r2SCAN meta-GGA gives Ti2WZn (P4/mmm) a shear elastic modulus of 58.1 GPa, a Young's modulus of 154 GPa, a Poisson's ratio ν of 0.33, a ρ of 9.08 g/cm³, a bulk modulus of 145 GPa and a universal anisotropy factor AU of 0.24.
r2SCAN meta-GGA predicts that Fe3Ir (P4/mmm) has an Ir spin moment magnitude (with SOC) of 0.82 μ_B and a net spin magnetic moment including spin–orbit interaction of 9.54 μB per formula unit.
r2SCAN meta-GGA predicts that BaPt2SnSb (P21/m) has a Vzz(Ba) of -3.32 ×10²¹ V/m², a barium electric field gradient (EFG) asymmetry parameter of 0.81, a Ba quadrupolar coupling constant CQ (absolute value) of 18.9 MHz, a highest NQR transition frequency for Ba of 10.5 MHz, a Vzz(Sn) of 5.92 ×10²¹ V/m² and a tin electric field gradient (EFG) asymmetry parameter of 0.87.
r²SCAN shifted to the HSE06 gap predicts that BaScF5 (Immm) has a real part of the refractive index for E ∥ a at 589 nm of 1.42, a refractive index at 589 nm for light polarized along b of 1.42 and a refractive index along the c axis at 589 nm of 1.45.